{"formula": "Ba2PdCu", "sg": "P21/m", "xc": "r2SCAN meta-GGA", "real permittivity ε′ at 633 nm": -1.1, "imaginary part of the dielectric function at 633 nm": 12}
{"formula": "anti-Th3P4-type Pr4As3", "xc": "r2SCAN+rVV10", "real permittivity ε′ at 633 nm": 4.1, "imaginary part of the dielectric function at 633 nm": 10}
{"formula": "La2IrB10", "sg": "Pbam", "xc": "r2SCAN meta-GGA", "real permittivity ε′ at 633 nm": 7.0, "imaginary part of the dielectric function at 633 nm": 11}
{"formula": "LaTiN2", "sg": "P4/nmm", "xc": "r2SCAN meta-GGA", "real permittivity ε′ at 633 nm": -2.3, "imaginary part of the dielectric function at 633 nm": 4.3}
{"formula": "ZrCoNi4", "sg": "F-43m", "xc": "r2SCAN meta-GGA", "real permittivity ε′ at 633 nm": -12, "imaginary part of the dielectric function at 633 nm": 22}
{"formula": "Sr3Al4Si2", "sg": "C2/m", "xc": "r2SCAN meta-GGA", "real permittivity ε′ at 633 nm": 11, "imaginary part of the dielectric function at 633 nm": 14}
{"formula": "BaAgGa11", "sg": "C2/m", "xc": "r2SCAN meta-GGA", "real permittivity ε′ at 633 nm": -33, "imaginary part of the dielectric function at 633 nm": 34}
{"formula": "ScAg8In2", "sg": "C2/m", "xc": "r2SCAN meta-GGA", "real permittivity ε′ at 633 nm": -15, "imaginary part of the dielectric function at 633 nm": 23}